Zn2Ag2Sr [P4/nmm]
functional: PET-OMat-S (machine-learned potential)
C44: 14.13 GPa
Poisson's ratio νH in the Hill approximation: 0.398
longitudinal acoustic velocity (polycrystalline average): 3.151 km s⁻¹
polycrystalline transverse sound velocity: 1.296 km s⁻¹
ΘD (elastic): 154.6 K

Ni2MgP2 [I4/mmm], (1 0 0)-oriented surface, 11.5 Å film
functional: OFR2
remark: doubtful: it includes the strain energy of another functional's geometry
E_surf: 1.2 J m⁻²